Computed values

With RPBE//r²SCAN+rVV10, we obtain for a neutral C atom on Ge's site in unpassivated, adsorbate-free Ge(001) surface, 2×1 (cell cross-section 1.28 nm² parallel to the surface) (remark: r2SCAN+rVV10 missed its lab check) a segregation energy from the ninth atomic layer to the top atomic layer (negative if favourable) of -0.30 eV, a segregation energy from the ninth atomic layer to the second atomic layer (negative if favourable) of -0.39 eV, a segregation energy from the ninth atomic layer to the third atomic layer (between the dimer rows) (negative if favourable) of 0.22 eV, a segregation energy from the ninth atomic layer to the third atomic layer (under a dimer row) (negative if favourable) of -0.61 eV, a segregation energy from the ninth atomic layer to the fourth atomic layer (between the dimer rows) (negative if favourable) of 0.20 eV and a segregation energy from the ninth atomic layer to the fourth atomic layer (under a dimer row) (negative if favourable) of -0.46 eV.
Calculations on a neutral Ge atom on Si's site in clean Si(001)-2×1 (2.36 nm² cell) with r²SCAN+rVV10 (remark: this method missed its lab check) yield a segregation energy from the ninth atomic layer to the top atomic layer (negative if favourable) of -0.34 eV, a segregation energy from the ninth atomic layer to the second atomic layer (negative if favourable) of -0.01 eV, a segregation energy from the ninth atomic layer to the third atomic layer (between the dimer rows) (negative if favourable) of -0.04 eV, a segregation energy from the ninth atomic layer to the third atomic layer (under a dimer row) (negative if favourable) of 0.03 eV, a segregation energy from the ninth atomic layer to the fourth atomic layer (between the dimer rows) (negative if favourable) of -0.04 eV and a segregation energy from the ninth atomic layer to the fourth atomic layer (under a dimer row) (negative if favourable) of 0.02 eV.
With r²SCAN+rVV10, we obtain for a neutral Pb atom on Si's site in H/Si(001)-(2×1) surface (calculated in a cell of 2.36 square nanometers) (remark: this method missed its lab check) a segregation energy from the ninth atomic layer to the top atomic layer (negative if favourable) of -0.14 eV, a segregation energy from the ninth atomic layer to the second atomic layer (negative if favourable) of -0.27 eV, a segregation energy from the ninth atomic layer to the third atomic layer (between the dimer rows) (negative if favourable) of -0.34 eV, a segregation energy from the ninth atomic layer to the third atomic layer (under a dimer row) (negative if favourable) of 0.07 eV, a segregation energy from the ninth atomic layer to the fourth atomic layer (between the dimer rows) (negative if favourable) of -0.27 eV and a segregation energy from the ninth atomic layer to the fourth atomic layer (under a dimer row) (negative if favourable) of 0.20 eV.
Calculations on a neutral Sb atom on Si's site in H-covered Si(001)-2×1, strained by −1.5% in its plane (2.29 nm² cell) with RPBE//r²SCAN+rVV10 (remark: r2SCAN+rVV10 missed its lab check; a state is metallic, and so sensitive to the k-mesh) yield a segregation energy from the ninth atomic layer to the top atomic layer (negative if favourable) of 0.30 eV, a segregation energy from the ninth atomic layer to the second atomic layer (negative if favourable) of -0.01 eV, a segregation energy from the ninth atomic layer to the third atomic layer (between the dimer rows) (negative if favourable) of -0.03 eV, a segregation energy from the ninth atomic layer to the third atomic layer (under a dimer row) (negative if favourable) of 0.08 eV, a segregation energy from the ninth atomic layer to the fourth atomic layer (between the dimer rows) (negative if favourable) of -0.08 eV and a segregation energy from the ninth atomic layer to the fourth atomic layer (under a dimer row) (negative if favourable) of 0.12 eV.
Calculations on a neutral B atom on Ge's site in unpassivated, adsorbate-free Ge(001) surface, 2×1 (cell cross-section 1.28 nm² parallel to the surface) with r²SCAN+rVV10 (remark: this method missed its lab check) yield a segregation energy from the ninth atomic layer to the top atomic layer (negative if favourable) of 0.06 eV, a segregation energy from the ninth atomic layer to the third atomic layer (between the dimer rows) (negative if favourable) of 0.31 eV, a segregation energy from the ninth atomic layer to the third atomic layer (under a dimer row) (negative if favourable) of 0.04 eV, a segregation energy from the ninth atomic layer to the fourth atomic layer (between the dimer rows) (negative if favourable) of 0.21 eV, a segregation energy from the ninth atomic layer to the fourth atomic layer (under a dimer row) (negative if favourable) of -0.18 eV and a segregation energy from the ninth atomic layer to the sixth atomic layer (negative if favourable) of -0.01 eV.
Calculations on a neutral Sn atom on Si's site in hydrogen-terminated Si(001)-2×1 surface with an in-plane strain of −3.0% (calculated in a cell of 2.22 square nanometers) with HSE06-D3(BJ)//r²SCAN+rVV10 (remark: r2SCAN+rVV10 missed its lab check) yield a segregation energy from the ninth atomic layer to the top atomic layer (negative if favourable) of -0.19 eV, a segregation energy from the ninth atomic layer to the second atomic layer (negative if favourable) of -0.13 eV, a segregation energy from the ninth atomic layer to the third atomic layer (between the dimer rows) (negative if favourable) of -0.21 eV, a segregation energy from the ninth atomic layer to the third atomic layer (under a dimer row) (negative if favourable) of 0.07 eV, a segregation energy from the ninth atomic layer to the fourth atomic layer (between the dimer rows) (negative if favourable) of -0.18 eV and a segregation energy from the ninth atomic layer to the fourth atomic layer (under a dimer row) (negative if favourable) of 0.17 eV.
With HSE06-D3(BJ)//r²SCAN+rVV10, we obtain for a neutral Ga atom on Si's site in H-covered Si(001)-2×1, strained by +3.0% in its plane (2.51 nm² cell) (remark: r2SCAN+rVV10 missed its lab check; its electronic state is in doubt) a segregation energy from the ninth atomic layer to the top atomic layer (negative if favourable) of 0.38 eV, a segregation energy from the ninth atomic layer to the second atomic layer (negative if favourable) of 0.12 eV, a segregation energy from the ninth atomic layer to the third atomic layer (between the dimer rows) (negative if favourable) of -0.13 eV, a segregation energy from the ninth atomic layer to the third atomic layer (under a dimer row) (negative if favourable) of 0.25 eV, a segregation energy from the ninth atomic layer to the fourth atomic layer (between the dimer rows) (negative if favourable) of -0.06 eV and a segregation energy from the ninth atomic layer to the fourth atomic layer (under a dimer row) (negative if favourable) of 0.13 eV.
Calculations on a neutral P atom on Ge's site in unpassivated, adsorbate-free Ge(001) surface, 2×1 (cell cross-section 1.28 nm² parallel to the surface) with r²SCAN+rVV10 (remark: this method missed its lab check) yield a segregation energy from the ninth atomic layer to the top atomic layer (negative if favourable) of -0.83 eV, a segregation energy from the ninth atomic layer to the second atomic layer (negative if favourable) of -0.57 eV, a segregation energy from the ninth atomic layer to the third atomic layer (between the dimer rows) (negative if favourable) of -0.15 eV, a segregation energy from the ninth atomic layer to the third atomic layer (under a dimer row) (negative if favourable) of -0.64 eV, a segregation energy from the ninth atomic layer to the fourth atomic layer (between the dimer rows) (negative if favourable) of -0.16 eV and a segregation energy from the ninth atomic layer to the fourth atomic layer (under a dimer row) (negative if favourable) of -0.54 eV.
Calculations on a neutral Ga atom on Ge's site in Cl-passivated Ge(001)-(2×1) (cell cross-section 1.28 nm² parallel to the surface) with HSE06-D3(BJ)//r²SCAN+rVV10 (remark: r2SCAN+rVV10 missed its lab check) yield a segregation energy from the ninth atomic layer to the top atomic layer (negative if favourable) of -0.21 eV, a segregation energy from the ninth atomic layer to the second atomic layer (negative if favourable) of 0.11 eV, a segregation energy from the ninth atomic layer to the third atomic layer (between the dimer rows) (negative if favourable) of -0.13 eV, a segregation energy from the ninth atomic layer to the third atomic layer (under a dimer row) (negative if favourable) of 0.21 eV, a segregation energy from the ninth atomic layer to the fourth atomic layer (between the dimer rows) (negative if favourable) of -0.06 eV and a segregation energy from the ninth atomic layer to the fourth atomic layer (under a dimer row) (negative if favourable) of 0.12 eV.
With RPBE//r²SCAN+rVV10, we obtain for a neutral P atom on Si's site in clean Si(001)-2×1 (2.36 nm² cell) (remark: r2SCAN+rVV10 missed its lab check) a segregation energy from the ninth atomic layer to the top atomic layer (negative if favourable) of -0.98 eV, a segregation energy from the ninth atomic layer to the second atomic layer (negative if favourable) of -0.34 eV, a segregation energy from the ninth atomic layer to the third atomic layer (between the dimer rows) (negative if favourable) of -0.02 eV, a segregation energy from the ninth atomic layer to the third atomic layer (under a dimer row) (negative if favourable) of -0.44 eV, a segregation energy from the ninth atomic layer to the fourth atomic layer (between the dimer rows) (negative if favourable) of -0.06 eV and a segregation energy from the ninth atomic layer to the fourth atomic layer (under a dimer row) (negative if favourable) of -0.46 eV.